Within r2SCAN molecular dynamics, the recoil ejection of O from the surface of TiN(100) with 2 O substituted for each N at 8.4 per nm², from the bare surface (single trajectory, O bonded to 3 Ti atoms of the slab and 0.21 Å lower than the highest atom, given 11.51 eV of kinetic energy along the outward normal, 0.71 nm² supercell, T = 0 K) is found to have a vertical rise Δz of O at 4.63 fs of 0.54 Å, a vertical rise Δz of O at 9.63 fs of 1.07 Å, a vertical rise Δz of O at 14.37 fs of 1.51 Å, a vertical rise Δz of O at 21.11 fs of 2.03 Å, a vertical rise Δz of O at 29.07 fs of 2.54 Å and a vertical rise Δz of O at 38.3 fs of 3.04 Å.
Within r2SCAN molecular dynamics, the recoil ejection of O from the surface of aminated m-HfO2(001) surface, with 3.8 nm⁻² bridging NH2 and 3.8 nm⁻² bridging OH (single trajectory, O bonded to 3 Hf atoms of the slab and 2.63 Å lower than the highest atom, given 12.42 eV of kinetic energy along the outward normal, 1.06 nm² supercell, T = 0 K) is found to have a vertical rise Δz of O at 4.45 fs of 0.54 Å, a vertical rise Δz of O at 9.15 fs of 1.08 Å, a vertical rise Δz of O at 13.42 fs of 1.52 Å, a vertical rise Δz of O at 19.33 fs of 2.05 Å, a vertical rise Δz of O at 26.44 fs of 2.58 Å and a vertical rise Δz of O at 33.15 fs of 3.03 Å.